Compound; System; Theory; Result
tellurantimony (antimony telluride); As-for-Te substitution (AsTe), on the 6c site with 3 Sb neighbours at a mean 3.00 Å; HSE06 hybrid DFT; "distance between As and its nearest neighbor Sb in the -1 charge state 2.72 angstrom; off-center distance of the As dopant, charge state -1 0.05 angstrom"
aluminum antimonide; As-for-Al substitution (AsAl); DD-RSH-CAM; "distance between As and its nearest neighbor Sb in the -2 charge state 2.68 angstrom; off-center distance of the As dopant, charge state -2 1.17 angstrom"